First-principles data

| Formula | Symmetry | Method | Orientation-averaged linear CTE (1000 K) [×10⁻⁶ K⁻¹] | Orientation-averaged linear CTE (1300 K) [×10⁻⁶ K⁻¹] |
|---|---|---|---|---|
| calcite-type scandium orthoborate | - | r²SCAN | 7.1 | 7.2 |
| Mo2C | Pbcn | r²SCAN | 6.5 | 6.6 |
| C4 Fe1 Y2 | Ibam, No. 72 | r²SCAN | 8.8 | 8.9 |
| gamma-YPS | - | r²SCAN | 3.3 | 3.4 |